First-principles data

When the (100) surface plane of CaRh₂GaGe [#107] (thickness t = 10.4 Å) is calculated with WC, the D(E) averaged from about 0.2 eV below to about 0.2 eV above E_F is 0.560 states/eV per atom.